| crystal | case | functional | remark | result |
|---|---|---|---|---|
| Si3N4(0001) (β phase, NH2: 6.0 nm⁻², NH: 6.0 nm⁻²) | surface N atom (bonded to 2 H and Si, and to Hf of the adsorbate; 0.1 Å above the adsorbate-free surface's top heavy atom; one of 3 alike) beside the adsorbed product of the step Hf-N-H* + Ti(NMe2)4 → Hf-N-Ti(NMe2)3* + HNMe2 (earlier: HfCl4 binds at N-H and loses Cl as HCl, then NH3 replaces the grafted group's Cl with NH2, releasing HCl (three times)), coverage 0.67 per nm² | r2SCAN+rVV10 | the product may have lower forms | N–H bond length 1.01 Å; N–Si bond length 1.74 Å; bond length between surface N and adsorbate Hf 2.64 Å |
| OH-terminated α-cristobalite SiO2(101) bearing 4.9 single Si–OH groups per square nanometer | N atom (in Cl2H2HfN; bonded to 2 H and Hf; accepting an H bond from O) of the adsorbed product of the step O-HfCl3* + NH3 → O-HfCl2(NH2)* + HCl (earlier: HfCl4 binds at O-H and loses Cl as HCl), coverage 0.61 per nm² | r2SCAN+rVV10 | the product may have lower forms | N–H bond length 1.01 Å; N–Hf bond length 2.05 Å; H···A distance as acceptor A in O–H···A 1.82 Å; vertical position with respect to the top non-H surface atom prior to adsorption 1.4 Å |